Simulation summary

| crystal | system | functional | result |
|---|---|---|---|
| one O$_2$ molecule on suspended graphene containing a double vacancy whose 4 edge atoms are replaced by O | at the transition state for passing through | r2SCAN+rVV10 | pore expansion (mean in-plane displacement of the nearest atoms away from the guest) 0.17 Å; largest shift in position of a sheet atom 0.79 Å; host-sheet strain energy E$_{strain}$ 1.77 eV; M$_{tot}$ (spin) 2 μ_B |
| one Ar atom on pristine 2D SiO$_2$ (freestanding hexagonal bilayer) | at the transition state for passing through | r2SCAN+rVV10 | opening enlargement, mean lateral displacement of the nearest O atoms away from the guest 0.09 Å; opening enlargement, mean lateral displacement of the nearest Si atoms away from the guest 0.03 Å |